Simulation summary

| crystal | symmetry | method | result |
|---|---|---|---|
| monoclinic F₂Gd₂MgNa₂O₁₂Si₄ | P2₁/c | r2SCAN | shortest Si–O bond length 1.60 angstrom; shortest Mg–F bond length 1.97 angstrom; shortest Gd–O bond length 2.27 angstrom; shortest Na–F bond length 2.31 angstrom |
| triclinic Fe₃MgNi₂O₂₄P₆Sb | P1 | r²SCAN+U | shortest P–O bond length 1.49 angstrom; shortest Fe–O bond length 1.92 angstrom; shortest Sb–O bond length 1.93 angstrom; shortest Mg–O bond length 2.01 angstrom; shortest Ni–O bond length 2.02 angstrom |
| tetragonal Cl₅CsGe₂ | I4/mcm | r²SCAN+rVV10 | shortest Ge–Cl bond length 2.32 angstrom; shortest Cs–Cl bond length 3.53 angstrom |
| tetragonal ISe₈Ta₂ | I422 | r²SCAN+rVV10 | closest Se–Se contact distance 2.41 angstrom; shortest Ta–Se bond length 2.60 angstrom; shortest Se–I bond length 3.23 angstrom |
| cubic intermetallic MgAg₇ | Fm3̄m | r2SCAN | closest Ag–Ag contact distance 2.91 angstrom; shortest Mg–Ag bond length 2.91 angstrom |
| Y6Mg2ON | Fm-3m | r2SCAN | shortest Y–N bond length 2.41 angstrom; shortest Y–O bond length 2.45 angstrom; shortest Y–Mg bond length 3.44 angstrom |
| monoclinic intermetallic Sr₂Ca₃Ga₂ | C2/m | r2SCAN | shortest Ca–Ga bond length 3.15 angstrom; shortest Sr–Ga bond length 3.25 angstrom |
| trigonal KBaInF₆ (potassium barium indium fluoride) | P3̄1c | r2SCAN | shortest In–F bond length 2.08 angstrom; shortest Ba–F bond length 2.64 angstrom; shortest K–F bond length 2.64 angstrom |
| tetragonal Mo₂CrGe (molybdenum chromium germanide) | P4₂/mmc | r2SCAN | closest Cr–Cr contact distance 2.40 angstrom; closest Mo–Mo contact distance 2.43 angstrom; shortest Mo–Ge bond length 2.69 angstrom |
| hexagonal intermetallic EuNiAl₉ | P6₃/mmc | r2SCAN | shortest Ni–Al bond length 2.47 angstrom; shortest Eu–Al bond length 3.29 angstrom |
| monoclinic EuAt₂·2H₂O | C2/c | r2SCAN | shortest O–H bond length 0.98 angstrom; shortest Eu–O bond length 2.71 angstrom; shortest H–At bond length 2.71 angstrom |
| monoclinic intermetallic Sr₃ZnBi | C2/m | r²SCAN+rVV10 | closest Zn–Zn contact distance 2.64 angstrom; shortest Sr–Zn bond length 3.10 angstrom; shortest Sr–Bi bond length 3.40 angstrom |
| K3Eu(AsO4)2 | P21/m | r2SCAN | shortest As–O bond length 1.67 angstrom; shortest Eu–O bond length 2.30 angstrom; shortest K–O bond length 2.56 angstrom |
| tetragonal intermetallic NbMnPd₁₄ | P4/mmm | r2SCAN | shortest Nb–Pd bond length 2.73 angstrom; closest Pd–Pd contact distance 2.73 angstrom; shortest Mn–Pd bond length 2.74 angstrom |
| Ra2SiPo2S2 | P21/m | r²SCAN+rVV10 | shortest Si–S bond length 2.13 angstrom; shortest Si–Po bond length 2.62 angstrom; shortest Ra–S bond length 3.28 angstrom |
| Cu2AgAl2 | P4/mbm | r2SCAN | shortest Cu–Al bond length 2.49 angstrom; closest Ag–Ag contact distance 2.74 angstrom |
| Ca2Ag5Zn | Cmcm | r2SCAN | shortest Ag–Zn bond length 2.56 angstrom; closest Ag–Ag contact distance 2.73 angstrom; shortest Ca–Ag bond length 3.15 angstrom |
| monoclinic Cm₂Br₃ | C2/m | r²SCAN+rVV10 | shortest Cm–Br bond length 2.91 angstrom |
| orthorhombic intermetallic Ta₃Mo₁₃ | Amm2 | r2SCAN | closest Mo–Mo contact distance 2.71 angstrom; shortest Ta–Mo bond length 2.74 angstrom |
| triclinic AsNaNpO₆ | P1̄ | r2SCAN | shortest As–O bond length 1.68 angstrom; shortest Np–O bond length 1.77 angstrom; shortest Na–O bond length 2.29 angstrom |
| Ca2Rh3Al9 | Cmcm | r2SCAN | shortest Rh–Al bond length 2.54 angstrom; shortest Ca–Al bond length 3.05 angstrom |
| tetragonal At₃KNa₂ | I4/mmm | r²SCAN+rVV10 | shortest Na–At bond length 3.26 angstrom; shortest K–At bond length 3.42 angstrom |
| trigonal CdCo₂F₆ (cadmium cobalt fluoride) | P3̄1m | r²SCAN+U | shortest Co–F bond length 2.04 angstrom; shortest Cd–F bond length 2.24 angstrom |
| Sc6BiP2Se3 | C2/m | r2SCAN | shortest Sc–P bond length 2.60 angstrom; shortest Sc–Se bond length 2.68 angstrom; shortest Sc–Bi bond length 2.86 angstrom |
| Cs3Rh2H9 | P63/mmc | r2SCAN | shortest Rh–H bond length 1.59 angstrom; shortest Cs–H bond length 3.15 angstrom |
| triclinic LiAg₂CuCl₆ (lithium silver copper chloride) | P1 | r²SCAN+U | shortest Cu–Cl bond length 2.27 angstrom; shortest Li–Cl bond length 2.43 angstrom; shortest Ag–Cl bond length 2.46 angstrom |
| orthorhombic intermetallic Ca₃Ni₂In₂ | Pbcm | r2SCAN | shortest Ni–In bond length 2.60 angstrom; shortest Ca–Ni bond length 2.87 angstrom; shortest Ca–In bond length 3.09 angstrom |
| orthorhombic BrCl₃PbSn | Cmcm | r²SCAN+rVV10 | shortest Sn–Cl bond length 2.84 angstrom; shortest Pb–Br bond length 2.86 angstrom |
| Hf3VTe8 | R-3m | r²SCAN+rVV10 | shortest V–Te bond length 2.79 angstrom; shortest Hf–Te bond length 2.86 angstrom |
| Fr3Br2F | Cmcm | r²SCAN+rVV10 | shortest Fr–F bond length 2.84 angstrom; shortest Fr–Br bond length 3.71 angstrom |
| monoclinic intermetallic Sc₃FeSn₃ | C2/m | r2SCAN | shortest Fe–Sn bond length 2.54 angstrom; shortest Sc–Fe bond length 2.90 angstrom; shortest Sc–Sn bond length 2.91 angstrom |
| orthorhombic GaLiO₄Si | Pna2₁ | r2SCAN | shortest Si–O bond length 1.63 angstrom; shortest Ga–O bond length 1.83 angstrom; shortest Li–O bond length 1.98 angstrom |